Simulation summary

Within r2SCAN+rVV10, the reaction Si-C + HCl → Si-Cl + H-C of one molecule with one Si-C bond in hydrogenated amorphous silicon-carbon alloy (a-SiC:H) with 42 at.% H (model composition Si$_{40}$C$_{44}$H$_{60}$) (at one 1.89 Å bond picked for a low product, with the attacked Si bonded to 4 C, and the leaving C to 1 H and 3 Si at angles of 84°, 113° and 116° to the bond, in the product) (remark: the glass is a bond-switching model) is found to have a Si–C distance (attacked atom to leaving atom) of 3.43 Å, a distance of the molecule's chlorine atom from the attacked silicon atom of 2.11 Å, a separation of the migrating hydrogen from the molecule-derived chlorine of 2.53 Å and a r(leaving C···transferred H) of 1.09 Å.